Computed values

GaSrPO in P3m1, trigonal by TASK => hole effective mass (harmonic mean over directions) 0.290 mₑ
PbSrBa₂Te₂S₂ in P2/m, monoclinic by MS2 (remark: doubtful) => hole effective mass (harmonic mean over directions) 0.546 mₑ
AgH₂N in P-42₁m, tetragonal by r2SCAN+D3(BJ) (remark: doubtful) => hole effective mass (harmonic mean over directions) 2.040 mₑ
IrCdRbBrCl₅ in P1, triclinic by r²SCAN (remark: doubtful) => hole effective mass (harmonic mean over directions) 2.680 mₑ
Cu4Zn2Ge2Se5S3 in P1 by AM05 (remark: doubtful: the gap is so narrow that the bands may be inverted) => hole effective mass (harmonic mean over directions) 0.168 mₑ
V₂CdMgO₇ in C2, monoclinic by SCAN+rVV10 (remark: doubtful) => hole effective mass (harmonic mean over directions) 3.099 mₑ
Be₄Na₄As₃P in I4mm, tetragonal by AM05 => hole effective mass (harmonic mean over directions) 0.294 mₑ
AlScIn₂As₄ in R3m, rhombohedral by LDA => hole effective mass (harmonic mean over directions) 0.265 mₑ
BaCl₄ in P-1, triclinic by HLE16 (remark: doubtful) => hole effective mass (harmonic mean over directions) 1.940 mₑ
ZrHfN₂O in I4mm, tetragonal by SCAN+rVV10 (remark: doubtful) => hole effective mass (harmonic mean over directions) 0.591 mₑ
AcCsSSe in R3m, rhombohedral by AM05 (remark: doubtful) => hole effective mass (harmonic mean over directions) 0.903 mₑ
Li₂BrClF₈ in P-4, tetragonal by r2SCAN+D3(BJ)-ATM (remark: doubtful: it relaxed to a cell whose proportions differ from the given one's by over 8%) => hole effective mass (harmonic mean over directions) 3.537 mₑ, maximum zone-centre vibrational frequency of the computational cell 590.4 1/cm, ΔH_mix relative to LiBrF₄ (I-4) and LiClF₄ (I-4) 1.093 meV atom⁻¹
Mg₃CdS₂Te₂ in Pm, monoclinic by r²SCAN => hole effective mass (harmonic mean over directions) 0.467 mₑ
Al₄In₃P₄As₃ in R3m, rhombohedral by PBEsol => hole effective mass (harmonic mean over directions) 0.205 mₑ
Pd₄Zr₃As₄ in I-42m, tetragonal by MS1 => hole effective mass (harmonic mean over directions) 0.335 mₑ
In₆P₄SbAs in Cm, monoclinic by TASK => hole effective mass (harmonic mean over directions) 0.166 mₑ
InTlRbCsO₄ in P2/m, monoclinic by WC (remark: doubtful) => hole effective mass (harmonic mean over directions) 1.235 mₑ
Mg2CdZn2Te5 in I-4m2 by r²SCAN => hole effective mass (harmonic mean over directions) 0.354 mₑ
CaCu2Te2 in P-3m1 by r²SCAN => hole effective mass (harmonic mean over directions) 0.265 mₑ
AlGaS₂ in P-6m2, hexagonal by vdW-DF2 => hole effective mass (harmonic mean over directions) 0.507 mₑ
NbSc₂NaO₆ in R3, rhombohedral by EV93 => hole effective mass (harmonic mean over directions) 2.658 mₑ
Bi3SbSe4Te2 in Cm by r2SCAN+D3(BJ) => hole effective mass (harmonic mean over directions) 0.317 mₑ, maximum zone-centre vibrational frequency of the computational cell 178.6 1/cm, ΔH_mix relative to Sb₂Se₂Te (R3m) and Bi₂Se₂Te (R3m) 7.098 meV atom⁻¹
KNa4CuO2Se in P4/mmm by PBEsol => hole effective mass (harmonic mean over directions) 1.781 mₑ, polycrystalline shear modulus in the Voigt-Reuss-Hill approximation 17.17 GPa, Young's modulus E in the Hill approximation 44.25 GPa, C11 62.65 GPa, C12 17.11 GPa
AgBa₂LiP₂ in P-6m2, hexagonal by r²SCAN => hole effective mass (harmonic mean over directions) 0.190 mₑ